Simulation summary

Within HSE06-D3(BJ)//r2SCAN+rVV10, the etch step (*N)3SiF + HF(g) + H2O(g) → (*N)2SiF2 + *NH + H2O(g) (HF breaking the Si-N back bond, with H2O as the proton's relay) on amorphous Si3N4 with 4.3 NH2 and 4.3 NH per nm² (initial first coordination shell of one Si: F at 1.59 Å and N at 1.73, 1.76, 1.78 Å, in-plane cell area 1.16 nm²) (remark: not checked against measurements; its edge-sharing tetrahedra may be unusually reactive; one patch of a glass that a learned potential made; one site of one small amorphous model; the surface is metastable, as it has a lower form) is found to have a ΔE_rxn (separated reactants → separated products) of -0.33 eV.
the reaction ScCl* → Sc* + Cl* on Al/Sc-terminated Al3Sc(111) precovered with 12.1 N per nm² (1.16 nm² cell) was studied in r2SCAN+rVV10//rev-vdW-DF2 (remark: this method puts whole depositions too far uphill; the surface itself rearranges; the layer rearranges into a higher form than its reference, and a lower one may exist; the layer rearranges into a lower form than its reference; the layer has a lower arrangement that the search missed; may include a further rebuilding of the surface), where its reaction energy relative to isolated adsorbed species, without coadsorbate interactions equals 0.58 eV.
Within RPBE//r2SCAN+rVV10, the reaction H* + Cl* → HCl(g) (recombinative desorption) at neighbouring atoms of two dimers in one row (Si-H and Ge-Cl) on Si(001)-(2×1):H surface, apart from the reacting sites (2.36 nm² supercell) (remark: not checked against measurements) is found to have a reaction energy ΔEr to the isolated products of 2.26 eV, a ΔEr to the adsorbed product state, prior to desorption of 2.37 eV and an energy required to desorb the gaseous product of -0.11 eV.
Within optB88-vdW//rev-vdW-DF2, the reaction AlCl2* → AlCl* + Cl* on Mo(321) (remark: this method puts whole depositions too far uphill) is found to have a reaction energy relative to isolated adsorbed species, without coadsorbate interactions of -0.81 eV.
The reaction GeCl4 → GeCl3* + Cl* on Ge(100) (2×1) reconstructed surface with every dimer atom capped by one H (surface cell area 1.28 nm²) was studied in HSE06-D3(BJ)//r2SCAN+rVV10 (remark: not checked against measurements), where its ΔEr for forming the adsorbed products from the non-interacting reactants equals -0.93 eV.
The reaction [C2H3O2]* + Ru(C6H6)(chd) → [C2H3O2]Ru(C6H6)* + chd (Ru(C6H6)(chd) = (benzene)(1,3-cyclohexadiene)ruthenium) at a full inhibitor layer of acetic acid (bound by AcOH → C2H3O2* + ½ H2; 7.6 per nm²) on bare Ru(0001) slab (surface cell area 1.57 nm²) was studied in r2SCAN+rVV10 (remark: not checked against measurements), where its ΔE_rxn (separated reactants → separated products) equals 2.94 eV.
Within optB88-vdW//rev-vdW-DF2, CCO* dissociation to C2* + O* at the (111) surface of platinum (remark: not checked against measurements) is found to have a reaction energy relative to isolated adsorbed species, without coadsorbate interactions of 2.45 eV.
Within optB88-vdW//r2SCAN+rVV10, the reaction MoCl5 → MoCl4* + Cl* at a full inhibitor layer of 1-hexyne (bound by BuCCH → C6H9* + ½ H2; 5.6 per nm²) on clean TiN (100) facet (surface cell area 1.78 nm²) (remark: not checked against measurements; the inhibitors move aside, over an unknown barrier) is found to have a ΔEr for forming the adsorbed products from the non-interacting reactants of -2.75 eV.
the reaction (Cp)* → CHCHCHCHCH* on Al/Rh-terminated RhAl(110) was studied in optB88-vdW//rev-vdW-DF2 (remark: not checked against measurements), where its reaction energy relative to isolated adsorbed species, without coadsorbate interactions equals 0.94 eV.
cyclo[C(CHCH₂)CHCHCHCH]* + O* → cyclo[C(CHCH)CHCHCHCH]* + OH* on Rh(111) was studied in r2SCAN+rVV10//rev-vdW-DF2 (remark: not checked against measurements; the slab's lower magnetic state isn't used), where its reaction energy relative to isolated adsorbed species, without coadsorbate interactions equals 0.21 eV.
Within r2SCAN+rVV10//rev-vdW-DF2, dissociation of adsorbed cyclo[C(CH₂CH₃)CH₂CH₂CH₂CH] into cyclo[C(CH₂CH₃)CH₂CH₂CHCH]* and H* on Al/Ni-terminated NiAl(110) (remark: not checked against measurements) is found to have a reaction energy relative to isolated adsorbed species, without coadsorbate interactions of 0.49 eV.
cyclo[CH(O)CH₂CH₂CHCHCH₂CH₂CH]* + O* → cyclo[C(O)CH₂CH₂CHCHCH₂CH₂CH]* + OH* on Cu(111) was studied in r2SCAN+rVV10//rev-vdW-DF2 (remark: not checked against measurements), where its reaction energy relative to isolated adsorbed species, without coadsorbate interactions equals -0.91 eV.
the reaction ring-C5* → CCCCC* on Ir(111) (ring-C5: a ring of bare carbon atoms) was studied in optB88-vdW//rev-vdW-DF2 (remark: not checked against measurements), where its reaction energy relative to isolated adsorbed species, without coadsorbate interactions equals -1.55 eV.
The reaction P-O + H2 → P-H + H-O of one molecule with one P-O bond in BPSG dielectric containing three boron and two phosphorus atoms per 14 silicon atoms (represented by Si₂₈B₆P₄O₇₅) (lowest obtained in a survey of bonds of the same type) was studied in r2SCAN+rVV10 (remark: this method missed its lab check on reaction energies; the glass is a bond-switching model), where its ΔrE relative to the infinitely separated molecule and glass, negative if exoergic equals -0.23 eV.
Within optB88-vdW//rev-vdW-DF2, the dissociation of adsorbed SiF₂CH₃ into adsorbed CH₃ and SiF₂ on the Si-terminated (112) surface of tetragonal MoSi₂ (remark: not checked against measurements) is found to have a reaction energy relative to isolated adsorbed species, without coadsorbate interactions of -0.01 eV.
Within rev-vdW-DF2, the reaction Pt(cod)* → Pt* + cod* on Si-terminated PtSi(011) (axes b < a < c) (cod: 1,5-cyclooctadiene) (remark: this method puts whole depositions too far uphill) is found to have a reaction energy relative to isolated adsorbed species, without coadsorbate interactions of 0.53 eV.